* rutile germanium dioxide (P42/mnm), O vacancy complexed with Al on the Ge site, charge 0, spin 1/2, about C2v symmetry, nucleus: Ge with 6 O at 1.86 to 1.93 Å, 3.41 Å from the atom with the most spin: PBEsol on HSE06 geometries (remark: this charge is never the stable one; the isotropic part lacks core polarization) isotropic component of the germanium-73 hyperfine tensor -45.9 MHz, ⁷³Ge axial hyperfine parameter b (defined by A∥ = a + 2b) -1.41 MHz
* α-germanium, N substitutional complexed with an Al substitutional, at the measured lattice, charge -1, spin 1/2, about Cs symmetry, nucleus: Ge with 3 Ge at 2.45 to 2.46 Å, with the most spin: PBEsol on HSE06 geometries (remark: this charge is never the stable one; the isotropic part lacks core polarization) isotropic component of the germanium-73 hyperfine tensor -130 MHz, ⁷³Ge axial hyperfine parameter b (defined by A∥ = a + 2b) -13.1 MHz
* zinc-blende SiGe, Ag on the Si site, an ordered alloy, charge -2, spin 1/2, about C1 symmetry, nucleus: Ge with 4 Si at 2.40 to 2.41 Å, 3.89 Å from the atom with the most spin: DD-PBE0 on HSE06 geometries (remark: the isotropic part lacks core polarization) isotropic component of the germanium-73 hyperfine tensor -12.6 MHz, ⁷³Ge axial hyperfine parameter b (defined by A∥ = a + 2b) -1.73 MHz